{"compound": "hydroxylated m-HfO2(-111) slab with 2.3 singly coordinated and 2.3 bridge-bonded OH groups per nm² of surface", "system": "surface O atom (bonded to H and Hf, and to Cu of the adsorbate; 0.1 Å above the adsorbate-free surface's top heavy atom) beside the adsorbed product of the step O-H* + Cu(hfac)(vtms) → O-Cu(vtms)* + Hhfac (vtms = vinyltrimethylsilane), surface coverage 0.76 nm⁻²", "method": "r²SCAN ΔSCF on r²SCAN+rVV10 geometries", "remark": "its lab check passed, but had no case like this; the product may have lower forms", "O 1s core-level binding energy (CLBE, from the surface's pre-adsorption vacuum level, aligned to one measured peak) [eV]": 536.57, "O 1s chemical shift referenced to the substrate's own O 1s line [eV]": 1.36, "ΔBE_initial(O 1s) vs. substrate peak [eV]": 0.41, "final-state relaxation term in BE(O 1s) − BE(substrate O 1s) [eV]": 0.95}
{"compound": "SiO2 (amorphous, 4.1 surface OH per nm²)", "system": "surface O atom (bonded to Si, and to Si of the adsorbate; 0.3 Å below the adsorbate-free surface's top heavy atom; one of 2 alike) beside the adsorbed product of the step O-H* + O-SiI3* → (O)2SiI2* + HI (earlier: SiI4 binds at O-H and loses I as HI), surface coverage 0.69 nm⁻²", "method": "r²SCAN ΔSCF on r²SCAN+rVV10 geometries", "remark": "its lab check passed, but had no case like this; one small patch, and a learned potential made the glass; the surface is metastable, as it has a lower form; the product may have lower forms", "O 1s core-level binding energy (CLBE, from the surface's pre-adsorption vacuum level, aligned to one measured peak) [eV]": 538.26, "O 1s chemical shift referenced to the substrate's own O 1s line [eV]": 0.05, "ΔBE_initial(O 1s) vs. substrate peak [eV]": 0.24, "final-state relaxation term in BE(O 1s) − BE(substrate O 1s) [eV]": -0.19}
{"compound": "hydroxylated (0001) slab of wurtzite ZnO (bridging OH: 5.6 nm⁻²)", "system": "surface O atom (bonded to Zn, and to C of the adsorbate; accepting an H bond from O; 0.6 Å above the adsorbate-free surface's top heavy atom) beside intact adsorbed hexafluoroacetylacetone (enol), surface coverage 0.92 nm⁻²", "method": "HSE06 ΔSCF on r²SCAN+rVV10 geometries", "remark": "its lab check passed, but had no case like this; the slab has an unscreened polarization field; the slab's own field lowers the top's lines by roughly 0.2 eV against the substrate's; a bond of the surface opens", "O 1s core-level binding energy (CLBE, from the surface's pre-adsorption vacuum level, aligned to one measured peak) [eV]": 534.11, "O 1s chemical shift referenced to the substrate's own O 1s line [eV]": 1.00}
{"compound": "Al2O3 (amorphous, 7.2 surface OH per nm²)", "system": "surface O atom (bonded to H and 2 Al, and to Hf of the adsorbate; donating an H bond to O; 1.3 Å below the adsorbate-free surface's top heavy atom) beside intact adsorbed Hf(OiPr)4, surface coverage 0.45 nm⁻²", "method": "r²SCAN ΔSCF on r²SCAN+rVV10 geometries", "remark": "its lab check passed, but had no case like this; one small patch, and a learned potential made the glass; the surface is metastable, as it has a lower form", "O 1s core-level binding energy (CLBE, from the surface's pre-adsorption vacuum level, aligned to one measured peak) [eV]": 537.12, "O 1s chemical shift referenced to the substrate's own O 1s line [eV]": 1.09, "ΔBE_initial(O 1s) vs. substrate peak [eV]": 0.79, "final-state relaxation term in BE(O 1s) − BE(substrate O 1s) [eV]": 0.30}
{"compound": "hydroxylated monoclinic ZrO2(-111) surface (4.5 bridging OH/nm²)", "system": "surface O atom (bonded to H and Zr, and to Ta of the adsorbate; 0.8 Å above the adsorbate-free surface's top heavy atom) beside intact adsorbed Ta(NMe2)5, surface coverage 0.75 nm⁻²", "method": "PBEsol ΔSCF on r²SCAN+rVV10 geometries", "remark": "its lab check passed, but had no case like this; at best metastable, as a reacted form is lower; a bond of the surface opens", "O 1s core-level binding energy (CLBE, from the surface's pre-adsorption vacuum level, aligned to one measured peak) [eV]": 535.47, "O 1s chemical shift referenced to the substrate's own O 1s line [eV]": 0.64}
{"compound": "fluorinated anatase TiO2(101), with 5.2 terminal F and 5.2 bridging F per nm²", "system": "O atom (in Cl2MoO2; bonded to Mo) of reacted MoO2Cl2 (turned into Cl2FMoO2 (with F from the slab, on F and Ti)), surface coverage 0.86 nm⁻²", "method": "PBEsol ΔSCF on r²SCAN+rVV10 geometries", "remark": "its lab check passed, but had no case like this; other products may be lower", "O 1s core-level binding energy (CLBE, from the surface's pre-adsorption vacuum level, aligned to one measured peak) [eV]": 538.48, "O 1s chemical shift referenced to the substrate's own O 1s line [eV]": 1.22}